(H3O)Fe(AsF6)2F (Pnma)
functional: r2SCAN+U+rVV10 shifted to the HSE06 gap
n$_{∞}$: 1.45
electronic contribution to the dielectric constant: 2.12
n(589 nm): 1.46
birefringence in the long-wavelength limit: 0.018
Δn(589 nm): 0.019
Abbe number (ν$_{d}$): 73

GaGeBr3 (Cmcm)
functional: r2SCAN+rVV10 shifted to the HSE06 gap
n$_{∞}$: 2.57
electronic contribution to the dielectric constant: 6.63
n(589 nm): 2.82
birefringence in the long-wavelength limit: 0.099
Δn(589 nm): 0.134
direct absorption onset at α = 1 μm⁻¹: 2.82 eV

LuRhO3 (Pnma)
functional: r2SCAN shifted to the HSE06 gap
n$_{∞}$: 2.58
electronic contribution to the dielectric constant: 6.65
n(589 nm): 2.77
birefringence in the long-wavelength limit: 0.126
Δn(589 nm): 0.173
Abbe number (ν$_{d}$): 9.2

TlCuF$_{3}$ (I4/mcm, No. 140)
functional: r2SCAN shifted to the HSE06 gap
n$_{∞}$: 1.87
electronic contribution to the dielectric constant: 3.50
n(589 nm): 1.94
birefringence in the long-wavelength limit: 0.062
Δn(589 nm): 0.066
Abbe number (ν$_{d}$): 16

Ga₂TeSeS (Cc)
functional: r2SCAN+rVV10 shifted to the HSE06 gap
n$_{∞}$: 2.72
electronic contribution to the dielectric constant: 7.41
n(589 nm): 3.06
birefringence in the long-wavelength limit: 0.096
Δn(589 nm): 0.174
direct absorption onset at α = 1 μm⁻¹: 2.11 eV

CdSb$_{2}$ (P4$_{3}$2$_{1}$2, No. 96)
functional: r2SCAN+rVV10 shifted to the HSE06 gap
n$_{∞}$: 3.43
electronic contribution to the dielectric constant: 11.7
n(589 nm): 4.47
birefringence in the long-wavelength limit: 0.071
Δn(589 nm): 0.070
direct absorption onset at α = 1 μm⁻¹: 1.35 eV

C$_{13}$H$_{17}$N$_{3}$OS (P$\bar{1}$, No. 2)
functional: r2SCAN+rVV10 shifted to the HSE06 gap
n$_{∞}$: 1.77
electronic contribution to the dielectric constant: 3.12
n(589 nm): 1.81
birefringence in the long-wavelength limit: 0.345
Δn(589 nm): 0.406
Abbe number (ν$_{d}$): 22

C$_{9}$H$_{9}$ClN$_{2}$O$_{2}$ (P$\bar{1}$, No. 2)
functional: r2SCAN+rVV10 shifted to the HSE06 gap
n$_{∞}$: 1.89
electronic contribution to the dielectric constant: 3.56
n(589 nm): 2.00
birefringence in the long-wavelength limit: 0.627
Δn(589 nm): 0.804
Abbe number (ν$_{d}$): 9.1

Li3Ni2Fe2O8 (P-1)
functional: r2SCAN+U shifted to the HSE06 gap
n$_{∞}$: 2.51
electronic contribution to the dielectric constant: 6.29
n(589 nm): 3.00
birefringence in the long-wavelength limit: 0.344
Δn(589 nm): 0.820
direct absorption onset at α = 1 μm⁻¹: 1.72 eV

LiTlSn$_{2}$Br$_{6}$ (R3, No. 146)
functional: r2SCAN+rVV10 shifted to the HSE06 gap
n$_{∞}$: 2.24
electronic contribution to the dielectric constant: 5.00
n(589 nm): 2.43
birefringence in the long-wavelength limit: 0.019
Δn(589 nm): 0.046
direct absorption onset at α = 1 μm⁻¹: 2.49 eV

AgCuAlF6 (P-31c)
functional: r2SCAN shifted to the HSE06 gap
n$_{∞}$: 1.51
electronic contribution to the dielectric constant: 2.28
n(589 nm): 1.54
birefringence in the long-wavelength limit: 0.055
Δn(589 nm): 0.066
Abbe number (ν$_{d}$): 17

Cs$_{3}$VCl$_{6}$·4H$_{2}$O (Immm, No. 71)
functional: r2SCAN+U shifted to the HSE06 gap
n$_{∞}$: 1.57
electronic contribution to the dielectric constant: 2.46
n(589 nm): 1.59
birefringence in the long-wavelength limit: 0.047
Δn(589 nm): 0.050
Abbe number (ν$_{d}$): 51

Na$_{2}$TlBr$_{5}$ (Cmcm, No. 63)
functional: r2SCAN+rVV10 shifted to the HSE06 gap
n$_{∞}$: 2.03
electronic contribution to the dielectric constant: 4.10
n(589 nm): 2.10
birefringence in the long-wavelength limit: 0.321
Δn(589 nm): 0.204
direct absorption onset at α = 1 μm⁻¹: 1.65 eV

C$_{8}$H$_{8}$F$_{6}$N$_{2}$O$_{4}$S$_{2}$ (Cc, No. 9)
functional: r2SCAN+rVV10 shifted to the HSE06 gap
n$_{∞}$: 1.60
electronic contribution to the dielectric constant: 2.55
n(589 nm): 1.62
birefringence in the long-wavelength limit: 0.069
Δn(589 nm): 0.075
Abbe number (ν$_{d}$): 47

ordered Rb$_{0.25}$K$_{0.5}$Na$_{0.25}$I (P2/m)
functional: r2SCAN shifted to the HSE06 gap with spin–orbit coupling
n$_{∞}$: 1.74
electronic contribution to the dielectric constant: 3.04
n(589 nm): 1.79
birefringence in the long-wavelength limit: 0.002
Δn(589 nm): 0.002
Abbe number (ν$_{d}$): 25

C$_{7}$H$_{9}$NO$_{6}$S (P$\bar{1}$, No. 2)
functional: r2SCAN+rVV10 shifted to the HSE06 gap
n$_{∞}$: 1.71
electronic contribution to the dielectric constant: 2.93
n(589 nm): 1.75
birefringence in the long-wavelength limit: 0.309
Δn(589 nm): 0.350
Abbe number (ν$_{d}$): 26

osmium disilicide (Cmce, No. 64)
functional: r2SCAN shifted to the HSE06 gap
n$_{∞}$: 3.84
electronic contribution to the dielectric constant: 14.7
n(589 nm): 4.51
birefringence in the long-wavelength limit: 0.140
Δn(589 nm): 0.091
direct absorption onset at α = 1 μm⁻¹: 2.21 eV

K$_{2}$Au$_{2}$PaTe$_{4}$ (C2/m, No. 12)
functional: r2SCAN+rVV10 shifted to the HSE06 gap
n$_{∞}$: 2.79
electronic contribution to the dielectric constant: 7.76
n(589 nm): 3.23
birefringence in the long-wavelength limit: 0.480
Δn(589 nm): 0.570
direct absorption onset at α = 1 μm⁻¹: 1.65 eV

KGe$_{2}$Cl$_{5}$ (I4/mcm, No. 140)
functional: r2SCAN+rVV10 shifted to the HSE06 gap
n$_{∞}$: 2.01
electronic contribution to the dielectric constant: 4.04
n(589 nm): 2.09
birefringence in the long-wavelength limit: 0.047
Δn(589 nm): 0.081
Abbe number (ν$_{d}$): 17

Ce$_{2}$MgN$_{2}$Se$_{2}$ (C2/m, No. 12)
functional: r2SCAN shifted to the HSE06 gap
n$_{∞}$: 3.06
electronic contribution to the dielectric constant: 9.39
n(589 nm): 3.97
birefringence in the long-wavelength limit: 0.278
Δn(589 nm): 0.299
direct absorption onset at α = 1 μm⁻¹: 1.84 eV

Pb2(PO4)I (P21/c)
functional: r2SCAN shifted to the HSE06 gap with spin–orbit coupling
n$_{∞}$: 2.16
electronic contribution to the dielectric constant: 4.67
n(589 nm): 2.28
birefringence in the long-wavelength limit: 0.121
Δn(589 nm): 0.163
Abbe number (ν$_{d}$): 13

Rb$_{3}$NbSe$_{4}$ (I$\bar{4}$3m, No. 217)
functional: r2SCAN+rVV10 shifted to the HSE06 gap
n$_{∞}$: 2.16
electronic contribution to the dielectric constant: 4.67
n(589 nm): 2.36
direct absorption onset at α = 1 μm⁻¹: 2.61 eV
calculated absorption onset relative to the band gap: 0.00 eV
direct absorption onset at α = 10 μm⁻¹: 2.94 eV

Na$_{3}$Sc$_{2}$TcO$_{6}$ (C2/m, No. 12)
functional: r2SCAN shifted to the HSE06 gap
n$_{∞}$: 1.99
electronic contribution to the dielectric constant: 3.97
n(589 nm): 2.06
birefringence in the long-wavelength limit: 0.221
Δn(589 nm): 0.272
direct absorption onset at α = 1 μm⁻¹: 3.40 eV

K$_{6}$U$_{2}$Mo$_{4}$O$_{21}$ (P$\bar{1}$, No. 2)
functional: r2SCAN shifted to the HSE06 gap with spin–orbit coupling
n$_{∞}$: 1.79
electronic contribution to the dielectric constant: 3.20
n(589 nm): 1.83
birefringence in the long-wavelength limit: 0.041
Δn(589 nm): 0.050
Abbe number (ν$_{d}$): 29

TlC$_{3}$H$_{2}$Se (P$\bar{1}$, No. 2)
functional: r2SCAN shifted to the HSE06 gap with spin–orbit coupling
n$_{∞}$: 2.49
electronic contribution to the dielectric constant: 6.22
n(589 nm): 3.03
birefringence in the long-wavelength limit: 0.113
Δn(589 nm): 0.290
direct absorption onset at α = 1 μm⁻¹: 1.99 eV

PtSnF$_{6}$ (C2/m, No. 12)
functional: r2SCAN+rVV10 shifted to the HSE06 gap
n$_{∞}$: 1.63
electronic contribution to the dielectric constant: 2.66
n(589 nm): 1.65
birefringence in the long-wavelength limit: 0.061
Δn(589 nm): 0.062
Abbe number (ν$_{d}$): 38

Ba$_{2}$PdH$_{4}$ (Pnma, No. 62)
functional: r2SCAN shifted to the HSE06 gap
n$_{∞}$: 2.48
electronic contribution to the dielectric constant: 6.15
n(589 nm): 2.84
birefringence in the long-wavelength limit: 0.061
Δn(589 nm): 0.172
direct absorption onset at α = 1 μm⁻¹: 2.46 eV

NiNbO$_{4}$ (P2/c, No. 13)
functional: r2SCAN+U shifted to the HSE06 gap
n$_{∞}$: 2.89
electronic contribution to the dielectric constant: 8.34
n(589 nm): 3.83
birefringence in the long-wavelength limit: 0.627
Δn(589 nm): 0.986
direct absorption onset at α = 1 μm⁻¹: 1.86 eV

GaNpO$_{4}$(OH)$_{2}$ (P$\bar{1}$, No. 2)
functional: r2SCAN shifted to the HSE06 gap
n$_{∞}$: 2.07
electronic contribution to the dielectric constant: 4.28
n(589 nm): 2.14
birefringence in the long-wavelength limit: 0.391
Δn(589 nm): 0.433
Abbe number (ν$_{d}$): 19

Zn$_{3}$FeCr$_{8}$Se$_{16}$ (R3m, No. 160)
functional: r2SCAN shifted to the HSE06 gap
n$_{∞}$: 2.98
electronic contribution to the dielectric constant: 8.88
n(589 nm): 3.32
birefringence in the long-wavelength limit: 0.107
Δn(589 nm): 0.377
direct absorption onset at α = 1 μm⁻¹: 1.42 eV

NaCuF4 (Cmc21)
functional: r2SCAN shifted to the HSE06 gap
n$_{∞}$: 1.74
electronic contribution to the dielectric constant: 3.04
n(589 nm): 1.84
birefringence in the long-wavelength limit: 0.134
Δn(589 nm): 0.183
Abbe number (ν$_{d}$): 9.9

Rb$_{2}$SrCl$_{4}$ (Pbam, No. 55)
functional: r2SCAN+rVV10 shifted to the HSE06 gap
n$_{∞}$: 1.58
electronic contribution to the dielectric constant: 2.50
n(589 nm): 1.60
birefringence in the long-wavelength limit: 0.008
Δn(589 nm): 0.008
Abbe number (ν$_{d}$): 50